- fluorinated (-111) surface of monoclinic HfO2 with 18.3 F atoms per nm², surface Hf atom (bonded to 3 O and 4 F, and to O of the adsorbate; 2.1 Å below the adsorbate-free surface's top heavy atom) beside intact adsorbed EtCOOH, surface coverage 0.76 nm⁻²: r2SCAN+rVV10 (remark: the surface is metastable, as it has a lower form; a bond of the surface opens) d_min(Hf–O) 1.96 Å, longest Hf–O bond length 2.31 Å, d_min(Hf–F) 2.05 Å, longest Hf–F bond length 2.41 Å, Hf–O bond length to the adsorbate 2.17 Å